First-principles data

compound, symmetry, system, functional, remark, result
"aniline adsorbed on Si0.5Ge0.5(100)-(2×1), with one Cl on each dimer atom", -, "coverage 0.82 per nm², intact", RPBE-D3//r2SCAN+rVV10, not checked against measurements; one random arrangement of the alloy, adsorption energy (negative if bound) -0.25 eV
fragmentation of surface-bound Mo(NH)F5 into surface-bound MoF5 and NH on the (001) face of beta-Mo2N terminated by molybdenum and nitrogen, -, -, rev-vdW-DF2, this method missed its lab check, forward activation barrier from the adsorbed reactant 0.21 eV
amorphous InGaZnO_x (In/Ga/Zn molar ratio 10/1/1), -, "O atom (of a hydroxyl; neighbours In at 2.08 Å (which has 5 O), In at 2.21 Å (6 O); H at 0.983 Å; 0.98 Å from the defect) at interstitial H (charge -1; as a hydroxyl; nearest metals In at 2.5 Å, In at 2.8 Å, In at 2.8 Å, Ga at 2.8 Å and Zn at 2.9 Å)", HSE06 on r2SCAN geometries, "such values missed their lab check; a learned potential made the glass; it may ionize in a larger cell; metals trap two of the electrons, and in HSE06 such forms are almost never as stable as charge +1; includes a lasting rearrangement of the glass; the sign means little, as η is near 1", NQCC C_Q for ¹⁷O 5.93 MHz; asymmetry ηQ of the quadrupole coupling tensor 0.99
amorphous Ga-Zn-O with Ga:Zn = 2:1, -, "Ga atom (bonded to 5 O; to 4 O without the defect; 2.83 Å from the defect) at interstitial H (charge -1; as a hydroxyl; nearest metals Zn at 2.4 Å, Zn at 2.5 Å, Zn at 2.6 Å, Zn at 2.8 Å and Ga at 2.8 Å)", r2SCAN, "such values missed their lab check; a learned potential made the glass; metals trap two of the electrons, and in HSE06 such forms are almost never as stable as charge +1; includes a lasting rearrangement of the glass", C_Q(⁷¹Ga) -14.8 MHz; asymmetry ηQ of the quadrupole coupling tensor 0.67
"initially bare anatase TiO2(101), after adsorbing 3.4 HF per nm²", -, "removal of one surface atom as H2O(g), 1.16 nm² cell", RPBE//r2SCAN+rVV10, "not checked against measurements; a rebuilt layer, which a real surface needn't reach; an upper bound", "ΔE_removal at the most favorable site found, with any ligands drawn from the surface 0.53 eV"
monoclinic HfO2, P21/c, "Mo on Hf's site, net spin 0 μB at charge +2 and 1 μB at charge +1", HISS, "the host also self-traps holes; such barriers missed their lab check, and real ones can be far lower", "Eb,p (classical, CC diagram, q = +1 before capture) 0.39 eV; Marcus barrier for hole capture in charge state +1 0.30 eV"
β-Si3N4 (0001) surface without adsorbates, -, "O atom (in OH; bonded to H, and to Si of the surface; donating an H bond to N) of reacted acetic acid (split into C2H3O (on N and Si) and OH (on Si)), surface concentration Γ = 0.67 nm⁻²", HSE06 ΔSCF on r2SCAN+rVV10 geometries, "not checked against measurements; the surface is metastable, as it has a lower form; other products may be lower", O 1s CLS vs. gaseous AcOH (O site bonded to H and C) -2.83 eV
gaseous RhCl3, -, 10 Pa in N2 carrier gas at 100 Pa, unimolecular rate theory on r2SCAN-D4//PBE0-D3(BJ), "the same calculation in ωB97M-V missed its lab check on main-group rates; the vapour is mostly oligomers, which may decompose faster; faster routes may be missing; the fastest channel needs a change of spin, so may be far slower; a ground state's spin is unsure", "upper bound on the total one-step unimolecular decomposition rate through monomers, as log10(k/s⁻¹), at 100 °C -24.5; upper bound on the total one-step unimolecular decomposition rate through monomers, as log10(k/s⁻¹), at 200 °C -15.5; upper bound on the total one-step unimolecular decomposition rate through monomers, as log10(k/s⁻¹), at 300 °C -9.7; upper bound on the total one-step unimolecular decomposition rate through monomers, as log10(k/s⁻¹), at 400 °C -5.8; temperature at which an upper bound on the total one-step unimolecular decomposition rate by way of monomers reaches 0.01 s⁻¹ 595 °C"